DFT results

Al2CN2I4 in No. 12; r2SCAN+D4; calculated minimum direct band gap: 2.61 eV
Rb2MoO6Se in No. 62; r²SCAN; electronic contribution to the dielectric constant: 3.04; lowest optical phonon frequency: 30 cm-1; highest phonon frequency at Γ with the non-analytical term correction: 949 cm-1; refractive index for light polarised along the slowest principal axis: 1.79; maximum principal value of the molybdenum Born effective charge tensor: 6.71 e
IrAgCs2F6 in No. 225; r2SCAN+rVV10; magnetic moment per atom: 0.0 Bohr magnetons per atom
GeNF in No. 29; the Wannier-Mott model (on r2SCAN's masses and permittivity); exciton binding energy Eb (Wannier–Mott model): 0.351 eV; exciton radius in the hydrogenic Wannier-Mott model: 6.1 Å